Calculated properties

Crystal; Symmetry; Method; Remark; Result
SiO2(101) [P43212]/orthorhombic CaH2(011) junction; -; r2SCAN+rVV10 with HSE06 band edges; -; "valence offset (film less substrate) -2.80 eV; conduction offset (film less substrate) 0.659 eV"
hexagonal Tc(0001)/X1-La2SiO5(010) interface; -; r2SCAN+rVV10; -; "shortest distance across 2.06 Å; interface dipole 1.89 eV"
MnPtAl; P63/mmc; DFT-r2SCAN; -; volume 14.9 Å³ per atom
VSe2/single-layer arsenene; -; r2SCAN+rVV10; -; "unrelaxed work of separation 0.266 J/m²; spacing 3.42 Å; work function of the contact 5.19 eV; change of vacuum level on adding the sheet -0.261 eV"
Pm-3n Mo3Ga(110) on Pm-3m ScRh3(110); -; r2SCAN+rVV10; -; "work of separation 5.74 J/m²; shortest distance across 2.51 Å; contact potential -0.362 eV"
cubic NiAl(110)/β-TeO3(12-32) contact; -; r2SCAN+rVV10 with HSE06 band edges; this method failed a lab check: a barrier's change between two metals on one substrate; "electron barrier -0.381 eV; hole barrier 3.53 eV"
rhombohedral Y2C(0001)/tetragonal CoPt(001) interface; -; r2SCAN+rVV10; -; "work of separation 4.10 J/m²; shortest distance across 2.70 Å; contact potential -1.32 eV"
tetragonal CaHI(001)/cubic GaAs(100) junction; -; r2SCAN+rVV10 with HSE06 band edges; -; "valence offset (film less substrate) -2.15 eV; conduction offset (film less substrate) 0.457 eV"
CaCu6Ge2; P4/mmm; DFT-r2SCAN; -; "shear modulus 45 GPa; Young's modulus 119 GPa"
β-(Al0.125Ga0.875)2O3/β-Al0.75In0.5Ga0.75O3 interface, coherently strained to (010)-oriented β-Ga2O3; -; a dielectric-dependent hybrid+SOC; this method failed a lab check: barrier for holes; hole barrier from the first layer into the second -0.0162 eV
MgPb/a-Al2O3 interface; -; DFT-r2SCAN; a learned potential made the glass; "work function of the parted electrode 3.53 eV; unrelaxed work of separation 1.23 J/m²"
Heusler Co2MnSn(111)/fluorite-type NiSi2(111) interface; -; r2SCAN+rVV10; -; "work of separation 4.31 J/m²; shortest distance across 2.22 Å; contact potential -0.492 eV"
bilayer with MoTe2 on top of MoTeSe; -; r2SCAN+rVV10; -; "binding energy 17.4 meV/Å²; spacing 3.68 Å; interface dipole -0.108 eV"
α-gallium orthoarsenate; -; an estimate of the branch point (r2SCAN); -; height of the branch point above the valence-band top 3.66 eV
R-3m KLuS2(10-14) on I-42d CdSnAs2(110); -; r2SCAN+rVV10; -; "work of separation 0.492 J/m²; shortest distance across 2.58 Å; interface dipole -1.07 eV"
cubic Na2Se(111)/cubic ZnSe(111)A junction, fit 3; -; r2SCAN+rVV10 with HSE06 band edges; -; "valence offset (film less substrate) -0.610 eV; conduction offset (film less substrate) -0.00444 eV"
tetragonal Hf3Ge2(110)/L12 CuAu3(111) interface; -; r2SCAN+rVV10; -; "work of separation 3.39 J/m²; shortest distance across 2.29 Å; contact potential -0.678 eV"
tetragonal TiAl3(001)/orthorhombic LaRh(010) interface; -; r2SCAN+rVV10; -; "work of separation 2.15 J/m²; shortest distance across 2.56 Å; contact potential 1.60 eV"
bcc Cr(100)/fcc Cu(111) interface, fit 2; -; r2SCAN+rVV10; -; "work of separation 2.81 J/m²; shortest distance across 2.38 Å; contact potential -1.14 eV"
cubic Cu3Au(100)/orthorhombic Co2Si(001) interface; -; r2SCAN+rVV10; -; "work of separation 3.33 J/m²; shortest distance across 2.24 Å; contact potential -0.137 eV"
hexagonal Ru(10-10)/trigonal Ni2In3(01-11) interface, fit 2; -; r2SCAN+rVV10; -; "work of separation 3.27 J/m²; shortest distance across 2.33 Å; contact potential 0.544 eV"
tetragonal Hf3Ge(100)/monoclinic AlGa3N4(010) [wurtzite (11-20)] interface; -; r2SCAN+rVV10; this method failed a lab check: work of separation; work of separation 3.48 J/m²
spinel ZnAl2S4(100)/cubic Sc2O3(100) junction; -; r2SCAN+rVV10 with HSE06 band edges; -; "valence offset (film less substrate) 1.70 eV; conduction offset (film less substrate) -0.570 eV"
orthorhombic VB(010)/tetragonal TiAlN2(001) [rock salt (100)] interface, fit 3; -; r2SCAN+rVV10; -; "work of separation 3.00 J/m²; shortest distance across 2.26 Å; contact potential 2.58 eV"